Simulation summary

formula & method & remark & result \\
\hline
Im-3m Na(110) on I-42m Cu2ZnGeS4(110) & r2SCAN+rVV10 with HSE06 band edges & this method failed a lab check: a barrier's change between two metals on one substrate & E_c − E_F at the interface 0.42 eV; E_F − E_v at the interface 1.24 eV \\
Mo₃Os on top of diamond(111) & r2SCAN with HSE06 band edges & this method failed its lab check & E_c − E_F at the interface 4.02 eV; E_F − E_v at the interface 1.28 eV \\
LaS on top of GaSb(001) & r²SCAN & - & interfacial energy γ 0.25 J m⁻² \\
bilayer LuOI & r2SCAN+rVV10 & this method failed a lab check: normal stiffness & layer-breathing force constant per unit area (K_z) 39.1 GPa/nm \\
anti-rutile-type Ti₂N(111) covered by Cu(111) & r2SCAN+rVV10 & - & reversible work per unit area to separate the interface into two free surfaces 2.80 J m⁻²; adhesion energy W_ad (capped at twice the metal's surface energy) 2.80 J m⁻²; angle of contact 59 deg; interfacial separation 2.12 angstrom \\
C(110) (diamond type) covered by CuZn(110) & r2SCAN+rVV10 with HSE06 band edges & - & E_c − E_F at the interface 4.04 eV \\
olivine-type BeAl₂O₄(101) covered by Pb(001) & r2SCAN+rVV10 & this method failed a lab check: a work of adhesion's change between two substrates & reversible work per unit area to separate the interface into two free surfaces 0.53 J m⁻²; adhesion energy W_ad (capped at twice the metal's surface energy) 0.53 J m⁻²; angle of contact 82 deg \\
Ge/GaAs₁₋ₓSbₓ (x = 0.125) heterojunction on a (110) Ge substrate & HSE06 + spin-orbit coupling & this method failed a lab check: barrier for electrons & E_c(GaAs₀.₈₇₅Sb₀.₁₂₅) - E_c(Ge) -0.005 eV \\